Computed values

compound; system; functional; remark; result
gas-phase reaction AlBr3(NMe3) → AlBr3 + NMe3; -; ωB97M(2)//PBE0-D3(BJ); this method missed its lab check; bond dissociation energy at 298 K (as an enthalpy) 180.5 kJ/mol
Ga segregated at the Σ9 (221)[1-10] symmetric tilt grain boundary in fcc Al; one solute atom per 0.96 nm²; PBEsol; only its sign in r2SCAN was checked against measurements; solute-induced change in the work of separation per solute atom in the Rice-Wang model, lowest-energy site on either fracture surface (negative = embrittling) -0.19 eV